Calculated properties

| Compound | Space group | System | Functional | Density of states within about 0.4 eV of the Fermi level [states/eV per atom] |
|---|---|---|---|---|
| hexagonal ZnSrSi | P6_3/mmc, No. 194 | neutral vacant Sr site, 24-atom cell | mBEEF | 0.342 |
| W4C3Si | P63/mmc | In substituting for Si, 16.7% In | MS-B86bl | 0.493 |
| orthorhombic Cr4Nb4CN3 | Amm2, No. 38 | - | LDA | 0.425 |
| trigonal molybdenum phosphide | P3m1, No. 156 | Ca substitutional on Mo, 1 in 18 | HISS | 0.310 |
| rhombohedral Al2Ti5N3 | R-3m, No. 166 | neutral Al-on-N antisite (site 1 of 2), 40-atom cell | r2SCAN | 0.436 |
| trigonal In2AuNiPd | P3m1, No. 156 | neutral Ni-on-Pd antisite (next to 4 Au, 4 In and 3 Pd), 30-atom cell | HSE06 | 0.365 |
| trigonal V3TiC2P2 | P3m1, No. 156 | As substitutional on P (next to 3 Ti and 3 V), 1 in 8 | r2SCAN | 0.379 |
| monoclinic CoZrScSi2 | C2/m, No. 12 | neutral vacant Zr site, 30-atom cell | PBEsol | 0.631 |